DFT results

| Formula | Case | Functional | Remark | Result |
|---|---|---|---|---|
| gas-phase reaction Ti(N(CH3)2)4 → TiH(N(CH3)2)3 + CH3NCH2 | - | ωB97M(2)//PBE0-D3(BJ) | not checked against measurements | reaction enthalpy at 298 K 191.1 kJ/mol |
| the gas-phase ligand exchange GaF3 + AlH(CH3)2 → GaHF2 + Al(CH3)2F | - | PBE0-D3(BJ)//ωB97X-D3(BJ) | not checked against measurements | reaction enthalpy at 298 K -141.8 kJ/mol |
| gas-phase reaction HfCp2Cl2 + SiF(OH)(OSiH3)2 → Hf(OSiF(OSiH3)2)Cp2Cl + HCl | second reactant: a molecular model of a silanol beside a fluoride; surface modeled: silica | ωB97M-V//ωB97X-D3(BJ) | not checked against measurements | reaction enthalpy at 298 K -7.1 kJ/mol; Gibbs energy of reaction at 100 °C and 1 bar 20.7 kJ/mol; Gibbs energy of reaction at 200 °C and 1 bar 28.3 kJ/mol; Gibbs energy of reaction at 300 °C and 1 bar 35.9 kJ/mol; Gibbs energy of reaction at 400 °C and 1 bar 43.4 kJ/mol |
| the gas-phase protolysis MoO2Br2 + H2O2 → MoO2(OOH)Br + HBr | - | r2SCAN-D4//ωB97X-D3(BJ) | the same calculation in ωB97M-V missed its lab check on transition metals' reaction enthalpies | reaction enthalpy at 298 K 8.1 kJ/mol |